Computed values

We ran HISS+SOC on strontium carbonate (SrCO3) [C2/m, No. 12] (fixed BaCO3 cell) and found that its theoretical minimum direct band gap is 6.466 eV.
We ran DFT-PBEsol on ScZrGa [I4mm, No. 107] and found that its average volume per atom is 20 Å^3/atom.
When NiCuAl [Amm2] is calculated with DFT (r2SCAN), the D_calc is 5.970 g/cm³, the average distance from each atom to its closest neighbor is 2.400 angstrom, the unit-cell parameter a is 4.039 angstrom, the cell parameter along the b axis is 4.997 angstrom, the unit-cell parameter c is 8.228 angstrom and the first-shell ⟨d⟩ at the Al site is 2.484 angstrom.
When Ba3SrTa2O9 [P-3m1] (-1.2% biaxial strain in the (10-10) plane) is calculated with DFT-PBEsol, the theoretical energy band gap is 3.4 eV.
We ran HSE06+D3 on xenon (Xe) [P63/mmc, No. 194] and found that its min. optical phonon freq. at Γ (imag. as negative) is 12.26 1/cm.
When AgCuCl6 [R-3, No. 148] is calculated with HISS (remark: without LO-TO splitting), the highest phonon wavenumber at q = 0 (without LO–TO splitting) is 306 1/cm.
We ran TM on Ag3VTe4 [P-43m, No. 215] and found that its average volume per atom is 31 Å^3/atom.
We ran DFT-PBEsol on Rb2Zn2OSe2 [C2/m, No. 12] and found that its εs is 10.